DFT results

At the DFT-PBEsol level, ordered GaP0.2Sb0.8 (space group I-4, tetragonal) (pressure: 3 GPa) shows a bulk modulus B0 of 71 GPa.
At the DFT (r2SCAN) level, LaTlSeTe (space group P-6m2, hexagonal) shows a bulk modulus B0 of 36 GPa.
According to MACE-MPA-0+D3(BJ) (machine-learned potential), C2H7ClN4O4Te (space group P-1) has a bulk modulus B0 of 20 GPa.
According to PET-MAD-S 1.6 (machine-learned potential), RbLiPbF6 (space group P312, trigonal) has a bulk modulus B0 of 26 GPa.
At the PET-OMat-S (machine-learned potential) level, VCoGe (space group P4/nmm, tetragonal) shows a bulk modulus B0 of 135 GPa.
According to MACE-MPA-0 (machine-learned potential), AlZrSc5Sn (space group Amm2) has a bulk modulus B0 of 68 GPa.
At the DFT (r2SCAN) level, V7Zn (space group I4/mmm, tetragonal) shows a bulk modulus B0 of 182 GPa.
At the DFT-PBEsol level, NbMo5N3 (space group P3m1) shows a bulk modulus B0 of 315 GPa.
According to DFT-PBEsol, CaCd2S3 (space group C2/m, monoclinic) has a bulk modulus B0 of 75 GPa.
At the DFT-PBEsol level, ordered Sc0.5In0.25Al0.25N (space group Cm, monoclinic) shows a bulk modulus B0 of 208 GPa.
According to MACE-MPA-0 (machine-learned potential), Sc3Hf2NbIr6 (space group Cmmm, orthorhombic) has a bulk modulus B0 of 180 GPa.
According to DFT (r2SCAN), Sc4RuIr (space group I422) (at 4 GPa) has a bulk modulus B0 of 121 GPa.